DFT results

Crystal & Symmetry & Case & Functional & Remark & Result \\
\hline
C$_6$H$_{18}$SSi$_2$ & C2/c, No. 15 & - & rVV10 & - & computed smallest direct gap 4.402 eV \\
ordered SnS$_{0.2}$Te$_{0.8}$ & Imm2, No. 44 & -1.5% biaxial strain in the (100) plane & HSE06 hybrid DFT & - & computed smallest direct gap 0.255 eV \\
MgPb$_4$SeTe$_4$ & I4/mmm, No. 139 & on the lattice of Pb4CdSeTe4 & HSE06 hybrid DFT & - & computed smallest direct gap 1.404 eV; median energy of the optical transitions 2.669 eV \\
Cu$_2$BaO$_2$ & I4$_1$/amd, No. 141 & -1.5% biaxial strain in the (110) plane & HSE06 hybrid DFT & - & computed smallest direct gap 2.527 eV; energy relative to the unstrained cell 2.701 meV/atom; mean in-plane stress, positive in tension -1.665 GPa \\
C6H12Te2 & P-1 & - & GW (G0W0@r2SCAN) & - & computed smallest direct gap 3.061 eV \\
AgLuO$_2$ & P6$_3$/mmc, No. 194 & +2.25% shear strain between [0001] and [1-100] & DD-RSH-CAM & - & computed smallest direct gap 4.955 eV \\
LuCl$_3$ & P6$_3$/m, No. 176 & - & HSE06+D3 & doubtful: it relaxed to a cell whose proportions differ from the given one's by over 8% & computed smallest direct gap 5.475 eV \\
Sc2C3N6 & R-3c & at 5 GPa & HSE06 hybrid DFT & - & computed smallest direct gap 4.755 eV \\
SnAg$_2$S$_2$Te & Cmc2$_1$, No. 36 & - & TPSSh & - & computed smallest direct gap 1.000 eV \\
CoPSe & P2$_1$/c, No. 14 & +1.2% biaxial strain in the (100) plane & HSEsol & - & computed smallest direct gap 1.446 eV \\
FrK2NbO4 & I-42m & +1.5% shear strain between [110] and [001] & DFT (PBEsol) & - & computed smallest direct gap 3.689 eV \\
Al$_3$In$_3$As$_4$P$_2$ & Cm, No. 8 & - & evGW@r2SCAN & - & computed smallest direct gap 1.871 eV \\
SnPtO4 & Cmmm & +1.5% biaxial strain in the (100) plane, other dimensions held & r2SCAN meta-GGA & doubtful: the gap is so narrow that the bands may be crossed or inverted & computed smallest direct gap 0.027 eV \\
CdTl$_2$GeS$_4$ & I$\bar{4}$2m, No. 121 & - & HSE06 hybrid DFT & - & computed smallest direct gap 1.591 eV; hole mass (harmonic mean over directions) 0.721 m_e \\
Mg$_4$RbPAs$_2$ & P4/mmm, No. 123 & on the lattice of CsMg4PAs2 & DD-r2SCANH & - & computed smallest direct gap 2.377 eV \\
In$_2$Si$_2$O$_7$ & Fd$\bar{3}$m, No. 227 & at 15 GPa & DFT (PBEsol) & - & computed smallest direct gap 2.862 eV \\